Computed values

Task: estimate the HSE result for Cr on Ga's site in wurtzite GaN (P63mc) (charge 0, spin 3/2, about C1 symmetry, nucleus: Ga with 4 N at 1.94 to 1.96 Å, 3.21 Å from the atom with the most spin) (remark: the isotropic part lacks core polarization).
Answer: ⁶⁹Ga principal hyperfine coupling constant (smallest in magnitude) 16.2 MHz, ⁶⁹Ga principal hyperfine coupling constant (second largest in magnitude) 16.4 MHz and largest-magnitude principal value of the ⁶⁹Ga hyperfine tensor 19.4 MHz